Calculated properties

Calculations on Ca2 Ir1 N2 Rh1 (Pmmm, no. 47) with DFT (r2SCAN) yield a calculated Eg of 0.00 eV.
With DFT (r2SCAN), we obtain for In1 Zr1 (I41/amd, no. 141) an avg. Im ε_inter for λ from 800 to 2500 nm of 31.
Calculations on the 99Ru Mössbauer spectrum of V5MoRu4 (P4/mmm) with DFT (r2SCAN) yield an average isomer shift relative to Ru metal of 0.07 mm/s.
With DFT (r2SCAN), we obtain for Cd2 In2 Ir1 Li2 Pt1 (P-4m2, no. 115) a mean Li Bader volume of 3.5 Å³, a mean Ir Bader volume of 25.3 Å³, a mean Pt Bader volume of 25.4 Å³, a mean Cd Bader volume of 19.2 Å³ and a mean In Bader volume of 20.1 Å³.